Computed values

When perovskite-phase SrTiO3 with Ba occupying 1 of the Sr sites in 4 formula units ((001) film at -3% biaxial strain, space group Cmm2, pseudocubic axes a ≤ b) is calculated with PBEsol on r2SCAN+rVV10 geometries (remark: not checked against measurements; for one orientation of the dopants), the average Born effective charge of Ti along the a axis is 7.17 e, the average Ti Born charge Z* parallel to b is 7.04 e, the mean Ti Born charge Z* parallel to the c axis is 5.29 e, the average Born effective charge of O along the a axis is -3.25 e, the average O Born charge Z* parallel to b is -3.21 e and the mean O Born charge Z* parallel to the c axis is -2.67 e.
We ran PBEsol on r2SCAN+rVV10 geometries on a (111) SrTiO3/LaScO3 perovskite SL (2 and 2 cation planes in turn, stress-free, space group P1, pseudocubic axes a ≤ b ≤ c) (remark: not checked against measurements) and found that its average Born effective charge of Ti along the a axis is 6.07 e, its average Ti Born charge Z* parallel to b is 6.08 e, its mean Ti Born charge Z* parallel to the c axis is 6.03 e, its average Born effective charge of Sc along the a axis is 4.46 e, its average Sc Born charge Z* parallel to b is 4.42 e and its mean Sc Born charge Z* parallel to the c axis is 4.52 e.
When Ruddlesden-Popper Sr3Ti2O7 with 1 La for Sr and 1 Sc for Ti in 2 formula units (lowest arrangement found, stress-free, space group P1, the ideal Ruddlesden-Popper cell's axes a ≤ b) is calculated with PBEsol on r2SCAN+rVV10 geometries (remark: not checked against measurements), the average Born effective charge of Ti along the a axis is 6.41 e, the average Ti Born charge Z* parallel to b is 6.38 e, the mean Ti Born charge Z* parallel to the c axis is 5.23 e, the average Born effective charge of Sc along the a axis is 5.04 e, the average Sc Born charge Z* parallel to b is 5.03 e and the mean Sc Born charge Z* parallel to the c axis is 4.40 e.
We ran PBEsol on r2SCAN+rVV10 geometries on rutile TiO2 with 1 Sn for Ti in 8 formula units ((101) film clamped to the lattice of MoO2, space group P1, the ideal rutile cell's axes) (remark: not checked against measurements; for one orientation of the dopants) and found that its average Born effective charge of Ti along the a axis is 5.26 e, its average Ti Born charge Z* parallel to b is 5.50 e, its mean Ti Born charge Z* parallel to the c axis is 7.23 e, its average Born effective charge of Sn along the a axis is 4.45 e, its average Sn Born charge Z* parallel to b is 4.89 e and its mean Sn Born charge Z* parallel to the c axis is 5.20 e.
When a (111) superlattice of perovskite SrTiO3 and CaHfO3 (2 and 2 cation planes in turn, stress-free, space group R3, pseudocubic axes a ≤ b ≤ c) is calculated with PBEsol on r2SCAN+rVV10 geometries (remark: not checked against measurements), the average Born effective charge of Ti along the a axis is 6.05 e, the average Ti Born charge Z* parallel to b is 6.06 e, the mean Ti Born charge Z* parallel to the c axis is 6.06 e, the average Born effective charge of Hf along the a axis is 6.00 e, the average Hf Born charge Z* parallel to b is 6.00 e and the mean Hf Born charge Z* parallel to the c axis is 6.00 e.
We ran PBEsol on r2SCAN+rVV10 geometries on perovskite-phase SrTiO3 with Ba occupying 3 of the Sr sites in 4 formula units (lowest arrangement found, stress-free, space group Pm, pseudocubic axes a ≤ b ≤ c) (remark: not checked against measurements; a lower form of the perovskite cell exists) and found that its average Born effective charge of Ti along the a axis is 6.52 e, its average Ti Born charge Z* parallel to b is 6.39 e, its mean Ti Born charge Z* parallel to the c axis is 6.39 e, its average Born effective charge of O along the a axis is -3.08 e, its average O Born charge Z* parallel to b is -3.04 e and its mean O Born charge Z* parallel to the c axis is -3.04 e.
When a rutile TiO2/SiO2 (110) superlattice (3 and 1 cation planes in turn, stress-free, space group Pmma, the ideal rutile cell's axes a ≤ b) is calculated with PBEsol on r2SCAN+rVV10 geometries (remark: not checked against measurements; functionals give different space groups), the average Born effective charge of Ti along the a axis is 5.67 e, the average Ti Born charge Z* parallel to b is 5.67 e, the mean Ti Born charge Z* parallel to the c axis is 7.66 e, the average Born effective charge of Si along the a axis is 4.87 e, the average Si Born charge Z* parallel to b is 4.87 e and the mean Si Born charge Z* parallel to the c axis is 4.28 e.
We ran PBEsol on r2SCAN+rVV10 geometries on a rutile TiO2/HfO2 (100) superlattice (5 and 1 cation planes in turn, stress-free, space group P2, the ideal rutile cell's axes) (remark: not checked against measurements; the rutile cell can't hold a distortion that may lower it) and found that its average Born effective charge of Ti along the a axis is 5.94 e, its average Ti Born charge Z* parallel to b is 6.23 e, its mean Ti Born charge Z* parallel to the c axis is 7.48 e, its average Born effective charge of Hf along the a axis is 7.14 e, its average Hf Born charge Z* parallel to b is 5.93 e and its mean Hf Born charge Z* parallel to the c axis is 6.11 e.